Crystal & Space group & Method & Remark & net magnetization [μB/atom] & measured \\
\hline
Ca₃CSe & P3̄m1 & r2SCAN & the magnetic order is undecided & 0.0 & - \\
Ti2SeS2 & C2/m & r²SCAN+rVV10 & - & 0.0 & - \\
AgSbTeSe & R3m & r²SCAN+rVV10 & - & 0.0 & - \\
CoSbF6 & P-3 & r²SCAN+U+rVV10 & - & 0.0 & - \\
Nb₅Te₄ & I4/m & r2SCAN & - & 0.0 & - \\
Ti₂LaN₃ & I4/mmm & r2SCAN & - & 0.0 & - \\
Ag₃V₄Ba₃ & P2₁/m & r2SCAN & the magnetic order is undecided & 0.4 & - \\
ordered GeSe₀.₅S₀.₅ & Pmn2₁ & rev-vdW-DF2 & - & 0.0 & - \\
Mn2F5 & Cmcm & r²SCAN+U & - & 0.0 & - \\
C14 Laves phase Ni₂U & - & r2SCAN & the magnetic order is undecided & 0.0 & saturation moment per atom 0.0433 μB (hexagonal Laves) \\
Zr₇N₈ & Cmcm & r2SCAN & - & 0.0 & - \\
Ruddlesden-Popper barium orthostannate & I4/mmm & r2SCAN & - & 0.0 & - \\
ZnY₂As₂Se & P3m1 & r²SCAN+rVV10 & - & 0.0 & - \\
Ga₄Co₉Fe₂W & P4/mmm & r2SCAN & - & 1.2 & - \\
RuIrO3 & Pm & r2SCAN & - & 0.1 & - \\
GeSi2Se6 & P-31m & r²SCAN+rVV10 & - & 0.0 & - \\
CoMnO₄H & Pm & r²SCAN+rVV10 & - & 0.0 & - \\
MnGeTeO6 & P321 & HSE06+D3 & - & 0.0 & - \\
CoTa2S6 & P-1 & r²SCAN+rVV10 & - & 0.0 & - \\
Ti₃C & P6₃/mmc & r2SCAN & the magnetic order is undecided & 0.0 & - \\
Pt2Se & P-4m2 & r²SCAN+rVV10 & - & 0.0 & - \\
ScCoCu₂O₅ & Pc & r²SCAN+U & - & 0.0 & - \\
AlInSe₂S & Cmc2₁ & r²SCAN+rVV10 & - & 0.0 & - \\
Ti(CO3)2 & Pa-3 & r²SCAN+rVV10 & - & 0.0 & - \\
YZrIrO6 & Pca21 & HSE06 & - & 0.0 & - \\
Nb₂TiMg & P3̄m1 & r2SCAN & the magnetic order is undecided & 0.0 & - \\
K₂CaZr(C₂O₄)₄·8H₂O & I4̄ & r2SCAN & - & 0.0 & - \\
iridium dioxide & Pnma & r2SCAN & - & 0.0 & - \\
InV3O8 & C2 & r²SCAN+U & - & 0.0 & - \\
CoCuF₃ & P1̄ & r²SCAN+U & the magnetic order is undecided & 0.0 & - \\
ZnCu₃O₄ & P4₂/mmc & r²SCAN+rVV10 & - & 0.0 & - \\
Cu2BeO3 & Cmc21 & r²SCAN+U & - & 0.0 & - \\